DFT results

| compound | system | theory | remark | result |
|---|---|---|---|---|
| dimerized Si(100) (2×1) with a single F chemisorbed on every dimer atom | one impact of a neutral 25 eV Ar atom, incident along the normal, aimed at a point 0.1 Å from the highest Si atom, on a line that passes 0.59 Å from F 1.5 Å above the top and 0.10 Å from Si at the top, slab at 0 K, depths below the host's highest atom, negative above it | r2SCAN molecular dynamics | one trajectory, not a mean | projectile depth d(t = 42.2 fs) -1.65 Å; projectile depth d(t = 61.6 fs) -1.13 Å; projectile depth d(t = 103.5 fs) -0.95 Å; projectile depth d(t = 146.3 fs) -1.35 Å; projectile depth d(t = 215.3 fs) -2.59 Å; projectile depth d(t = 247.4 fs) -3.21 Å |
| bare Pt(111) slab | one impact of a neutral 6.8 eV Xe atom, target at 0 K, bombarded at 30° to the normal, line of incidence 1.53 and 1.72 Å from two Pt atoms in the top surface plane, depth zero at the highest host atom, negative on the vacuum side | r2SCAN molecular dynamics | one trajectory, not a mean | projectile depth d(t = 122.6 fs) -1.71 Å; projectile depth d(t = 158.6 fs) -1.96 Å; projectile depth d(t = 218.6 fs) -2.71 Å; projectile depth d(t = 248.6 fs) -3.13 Å; projectile depth d(t = 278.6 fs) -3.54 Å; projectile depth d(t = 338.6 fs) -4.35 Å |
| pristine (-111) facet of m-HfO2 | one impact of a neutral 35 eV Ar atom, incident along the normal, aimed at a point 0.1 Å from the highest Hf atom, on a line that passes 1.69 Å from O at the top and 0.10 Å from Hf 0.9 Å below the top, slab at 0 K, depths below the host's highest atom, negative above it | r2SCAN molecular dynamics | one trajectory, not a mean | projectile depth d(t = 32.7 fs) -0.74 Å; projectile depth d(t = 40.7 fs) -1.40 Å; projectile depth d(t = 48.3 fs) -2.04 Å; projectile depth d(t = 55.8 fs) -2.68 Å |